According to PBE0, K2SeSO8 [P1] (remark: doubtful: it relaxed to a cell whose proportions differ from the given one's by over 8%) has a theoretical VBM–CBM gap of 6.74 eV.
According to TM, Zr4AlN3 (zirconium aluminum nitride) [Pm-3m] has an E_form of -0.94 eV atom⁻¹.